| compound | space group | functional | result |
|---|---|---|---|
| Al(SO4)F | C2/c | r2SCAN with spin–orbit coupling | valence spin splitting 0.00 meV; valence spin splitting coefficient α 0.00 eV Å; conduction spin splitting 0.00 meV; conduction spin splitting coefficient α 0.00 eV Å |
| BaZn(CN2)2 | Pbca | r2SCAN with spin–orbit coupling | valence spin splitting 0.00 meV; valence spin splitting coefficient α 0.00 eV Å; conduction spin splitting 0.00 meV; conduction spin splitting coefficient α 0.00 eV Å |
| Sc6PoO12 | R-3 | r2SCAN with spin–orbit coupling | valence spin splitting 0.00 meV; valence spin splitting coefficient α 0.00 eV Å; conduction spin splitting 0.00 meV; conduction spin splitting coefficient α 0.00 eV Å |
| Ba2ScInTe5 | Cmc21 | r2SCAN with spin–orbit coupling | valence spin splitting 0.00 meV; valence spin splitting coefficient α 0.23 eV Å; conduction spin splitting 10 meV; conduction spin splitting coefficient α 0.50 eV Å |
| BaGeS2 | Pmc2_1 | r2SCAN with spin–orbit coupling | valence spin splitting 7 meV; conduction spin splitting 4 meV; conduction spin splitting coefficient α 0.14 eV Å |
| TlCaO2Cl | P2_1/m | r2SCAN with spin–orbit coupling | valence spin splitting 0.00 meV; valence spin splitting coefficient α 0.00 eV Å; conduction spin splitting 0.00 meV; conduction spin splitting coefficient α 0.00 eV Å |
| Tl2Ta2(HP5O16)(PO4)2 | P2_1/m | r2SCAN with spin–orbit coupling | valence spin splitting 0.00 meV; valence spin splitting coefficient α 0.00 eV Å; conduction spin splitting 0.00 meV; conduction spin splitting coefficient α 0.00 eV Å |
| La3GaOS5 | Pnma | r2SCAN with spin–orbit coupling | valence spin splitting 0.00 meV; valence spin splitting coefficient α 0.00 eV Å; conduction spin splitting 0.00 meV; conduction spin splitting coefficient α 0.00 eV Å |